| formula | symmetry | functional | ΔHf [eV per atom] | expt. |
|---|---|---|---|---|
| GaTi3N2 | P63/mmc, No. 194 | DFT-r2SCAN | -1.52 | - |
| monoclinic FeGe | - | DFT-r2SCAN | 0.03 | - |
| Ca5Al2 | R-3m, No. 166 | DFT-r2SCAN | -0.16 | - |
| Cu2Al2Se3S | C2, No. 5 | r2SCAN+rVV10 | -0.79 | - |
| SrCaMgP2 | Cmc21, No. 36 | DFT-r2SCAN | -1.27 | - |
| orthorhombic SmCrO3 | - | r2SCAN+U | -3.20 | - |
| beta-WB | - | DFT-r2SCAN | -0.36 | WB (tetragonal, I41/amd): formation enthalpy -71.1 kJ/mol (298 K) |
| Mn3Ga4 | C2/m, No. 12 | DFT-r2SCAN | -0.15 | - |
| Pt3Pb2Se2 | Cmcm | r2SCAN+rVV10 | -0.40 | - |
| Ca3N2 | C2/m, No. 12 | DFT-r2SCAN | -0.91 | Ca3N2 (pseudo-hexagonal): formation enthalpy -105 kcal/mol (298 K) |
| SrBiMn2O6 | I4mm, No. 107 | DFT-r2SCAN | -2.15 | - |
| LaNiGa | Pnma, No. 62 | DFT-r2SCAN | -0.57 | - |
| Ta2GaN | P63/mmc, No. 194 | DFT-r2SCAN | -0.71 | - |
| Ba5V5O14 | P-3m1, No. 164 | DFT-r2SCAN | -2.98 | - |
| AlSiCN | P3m1 | r2SCAN+rVV10 | -0.96 | - |
| Ag2AlBO4 | I-4 | DFT-r2SCAN | -1.86 | - |
| Zr3Pd4Sb4 | P-43m, No. 215 | DFT-r2SCAN | -0.81 | - |
| CdAu2SiSeS3 | Cm, No. 8 | DFT-HSE06 | -0.38 | - |
| Fe14CoAl | Cmmm, No. 65 | DFT-r2SCAN | -0.07 | - |
| Hf4IrAg | P4/mmm | DFT-r2SCAN | -0.41 | - |
| Cu2HgSiS4 | Pmn21, No. 31 | DFT-r2SCAN | -0.49 | - |
| Hf4CuSi4 | C2/m, No. 12 | DFT-r2SCAN | -0.80 | - |
| Bi10Se3 | R-3m, No. 166 | r2SCAN+rVV10 | -0.16 | - |
| NiAuSn | Pnma, No. 62 | r2SCAN+rVV10 | -0.16 | - |